La2Yb2Sb3 [I213] was studied in a learned potential, at 300 K with vibrations, on a structure that the potential relaxed and DFT didn't, where its volume at 300 K from a machine-learned potential including vibrational effects equals 31.30 Å^3/atom.
potassium copper telluride (K2Cu7Te6) [R32] was studied in r²SCAN+rVV10, where its mass density equals 5.60 g/cc, its cohesive energy Ec equals 3.35 eV atom⁻¹ and its DOS(EF) equals 0.194 per eV per atom.
ordered PdHg0.5Zn0.5 [P4/mmm] was studied in DFT (r2SCAN), where its calculated energy gap equals 0.00 eV.
Within r²SCAN, for the best-conducting or the mean polarisation, Nb2CAs MAX phase (remark: above a zero of ε1 at 0.74 eV that is too damped to count) is found to have a lowest plasmon energy (best-conducting or mean polarization) of 21.44 eV.
Cl1 I1 Zr1 [P21/m] was studied in HSE06+D3, where its volume equals 25.4 Å^3/atom.
Within r²SCAN+rVV10, Cl6 Sb1 Tl1 [R-3] is found to have a volume of 26.6 Å^3/atom.
Within r²SCAN+rVV10, barium manganese arsenide (BaMn2As2) [I4/mmm] is found to have a m*_DOS,e of 0.62 m0, an electron effective mass in the lightest direction of 0.28 m0, a maximum directional electron effective mass of 0.96 m0, an energy of the next band above the CBM at the same k-point, relative to the CBM of 0.50 eV, a density of states effective mass of holes mdh of 1.56 m0 and an effective hole mass mh* along the direction of smallest mass of 0.45 m0.
Sc2RuPt intermetallic [Fm-3m] was studied in DFT (r2SCAN), where its E_f equals -1.02 eV atom⁻¹.
Li2MgH4 [I4/mmm] was studied in DFT (r2SCAN), where its mass density equals 1.06 g/cc, its formation energy with respect to competing phases equals 35 meV per atom and its cohesive energy Ec equals 2.38 eV atom⁻¹.
Within r²SCAN+rVV10, for the best-conducting or the mean polarisation, tetragonal InTe is found to have a photon energy for an interband contribution of 1 to the imaginary permittivity (light polarized along the best-conducting direction or polarization-averaged) of 1.10 eV.
Within PBEsol, for the best-conducting or the mean polarisation, Li3MgPd2Si2 [R3m] (wavelength: 633, thickness: 10) is found to have a lowest plasmon energy (best-conducting or mean polarization) of 2.45 eV.
Cd1 Cl3 Rb4 Sb1 [Pmn21] was studied in DFT (r2SCAN), where its effective mass of electrons equals 0.28 m0.